Crystal	Space group	Case	Functional	Remark	Result
Ni3Ag2AuIn6	R-3	-	BEEF-vdW	-	density of states within about 0.4 eV of the Fermi level 0.507 states/eV per atom; energy of mixing from NiAuIn2 and NiAgIn2 in the P-3m1 structure 1.415 meV/atom
ZrTi4MoN6 (zirconium titanium molybdenum nitride)	P3m1, trigonal	-	HSE12	-	density of states within about 0.4 eV of the Fermi level 0.332 states/eV per atom
CuGeSb	P213, cubic	-	PBEsol+D3(BJ)	-	density of states within about 0.4 eV of the Fermi level 0.430 states/eV per atom
Al3Co4Si4	I-43m	-	HSE	-	density of states within about 0.4 eV of the Fermi level 0.222 states/eV per atom
Mo2GeSi3	P4/nmm, tetragonal	-	HISS	-	density of states within about 0.4 eV of the Fermi level 0.052 states/eV per atom
Ti-V-Bi compound Ti2VBi	P4/mmm, tetragonal	-	AM05	-	density of states within about 0.4 eV of the Fermi level 0.980 states/eV per atom
BaCu2O3 (barium copper oxide)	Cmmm, orthorhombic	-	SCAN	-	density of states within about 0.4 eV of the Fermi level 0.295 states/eV per atom
Sr7CaP4 (strontium calcium phosphide)	R3m, rhombohedral	-	r²SCAN+rVV10	-	density of states within about 0.4 eV of the Fermi level 0.460 states/eV per atom; energy of mixing from Sr2P and Ca2P in the R-3m structure 1.734 meV/atom
Hf2PdSi2 (hafnium palladium silicide)	Immm, orthorhombic	-	BEEF-vdW	-	density of states within about 0.4 eV of the Fermi level 0.553 states/eV per atom
V6WO12	R-3	on the lattice of In6WO12	DFT-LDA	-	density of states within about 0.4 eV of the Fermi level 0.806 states/eV per atom; spin polarisation near the Fermi level 99.79 %; largest spin moment on one atom 1.986 μB
In4Ga3N3As4	R3m, rhombohedral	-	r²SCAN	-	density of states within about 0.4 eV of the Fermi level 0.081 states/eV per atom
Hf-Zr-Au-Sn compound Hf5ZrAuSn	Pmm2, orthorhombic	-	GGA-PBEsol	-	density of states within about 0.4 eV of the Fermi level 0.807 states/eV per atom; shear modulus (Hill average) 70.75 GPa; Young's modulus (Hill average) 179.1 GPa; highest zone-centre vibration of the computed cell 243.8 cm⁻¹; energy of mixing from Zr6AuSn and Hf6AuSn in the Pm-3 structure 1.265 meV/atom; Poisson's ratio (Hill average) 0.266
Co-Cu-Al compound Co3CuAl2	P4mm, tetragonal	-	GGA-PBEsol	-	density of states within about 0.4 eV of the Fermi level 0.828 states/eV per atom; spin polarisation near the Fermi level -33.98 %; largest spin moment on one atom 1.399 μB
La2Fe2AlSiC	Cm, monoclinic	-	HISS	-	density of states within about 0.4 eV of the Fermi level 0.244 states/eV per atom; highest zone-centre vibration of the computed cell 804.1 cm⁻¹
FrRbSe3S	Cm, monoclinic	-	HSE	-	density of states within about 0.4 eV of the Fermi level 0.279 states/eV per atom
Ti3AgN2	P63/mmc	-	DFT-LDA	doubtful: the average over energy may be far from the value at the Fermi level itself, and can even change the other way	density of states within about 0.4 eV of the Fermi level 0.649 states/eV per atom
BaAg2Sn2	Fmmm	-	r²SCAN+SOC	-	density of states within about 0.4 eV of the Fermi level 0.373 states/eV per atom
Ag2SO2	Fdd2, orthorhombic	-	AM05	-	density of states within about 0.4 eV of the Fermi level 0.478 states/eV per atom
Sr2Mo4Si3GeC2	I4mm, tetragonal	-	r²SCAN	-	density of states within about 0.4 eV of the Fermi level 0.428 states/eV per atom; highest zone-centre vibration of the computed cell 704.1 cm⁻¹; energy of mixing from SrMo2Si2C and SrMo2Ge2C in the P4/mmm structure -1.097 meV/atom
Ba2LaLuPd4P4	C2/m	-	r²SCAN	-	density of states within about 0.4 eV of the Fermi level 0.271 states/eV per atom; highest zone-centre vibration of the computed cell 322.2 cm⁻¹; energy of mixing from BaLaPd2P2 and BaLuPd2P2 in the P-3m1 structure 14.90 meV/atom
Ir-Rh-Pt compound IrRhPt10	I4/mmm, tetragonal	under an applied pressure of 1.5 GPa	GGA-PBEsol	-	density of states within about 0.4 eV of the Fermi level 1.453 states/eV per atom
Zr4Te7Se	P3m1	-	r²SCAN+D3(BJ)	-	density of states within about 0.4 eV of the Fermi level 0.229 states/eV per atom; highest zone-centre vibration of the computed cell 227.8 cm⁻¹; energy of mixing from ZrTe2 and ZrSe2 in the P-3m1 structure 4.591 meV/atom
HfTa3Pd2Si4 (hafnium tantalum palladium silicide)	Cm, monoclinic	-	r²SCAN	-	density of states within about 0.4 eV of the Fermi level 0.299 states/eV per atom; highest zone-centre vibration of the computed cell 506.8 cm⁻¹; energy of mixing from Hf2PdSi2 and Ta2PdSi2 in the Immm structure -9.564 meV/atom
Sr3Ca3CoCu2Al3	Cm	-	GGA-PBEsol	-	density of states within about 0.4 eV of the Fermi level 0.891 states/eV per atom; shear modulus (Hill average) 6.20 GPa; Young's modulus (Hill average) 17.16 GPa; highest zone-centre vibration of the computed cell 305.6 cm⁻¹; energy of mixing from SrCaCuAl and SrCaCoAl in the R3m structure -0.296 meV/atom; Poisson's ratio (Hill average) 0.384